Computed values

sinoite (Si2N2O), N-on-O antisite defect (N(O)), charge 0, spin 1/2, about Cs symmetry, nucleus: N with 3 Si at 1.72 Å, 2.65 Å from the atom with the most spin, mean of 2 alike; r2SCAN on HSE06 geometries (remark: in a test radical the isotropic part was over 25% off the all-electron value); isotropic hyperfine parameter A_iso of ¹⁴N: 9.79 MHz; nitrogen-14 anisotropic hyperfine parameter (A∥ − a)/2: 3.49 MHz